Simulation summary

| formula | system | method | remark | BE(Ni 2p3/2) relative to the Fermi edge with single-line experimental calibration [eV] |
|---|---|---|---|---|
| clean NiSi(010) surface (indexed in Pnma with b as the shortest axis) | surface Ni atom (bonded to 4 Si, and to I and Hf of the adsorbate; 0.2 Å above the adsorbate-free surface's top heavy atom) beside reacted HfI4 (split into HfI2 (on Ni and Si), I (on Ni) and I (on Si)), θ = 0.89 nm⁻² | r2SCAN ΔSCF on r2SCAN+rVV10 geometries | its lab check passed, but had no case like this; the thin slab distorts; the surface is metastable, as it has a lower form; its calibration, in a metal, may not carry over; other products may be lower | 853.02 |
| bare Ni(111) | surface Ni atom (bonded to 9 Ni, and to Cl of the adsorbate; level with the adsorbate-free surface's top heavy atom; one of 3 alike) beside the adsorbed product of the step MoO2Cl2 → MoO2Cl* + Cl*, coverage 1.20 per nm² | RPBE ΔSCF on r2SCAN+rVV10 geometries | its lab check passed, but had no case like this; its calibration, in a metal, may not carry over; the product may have lower forms; about the mean of a spin-split line | 851.83 |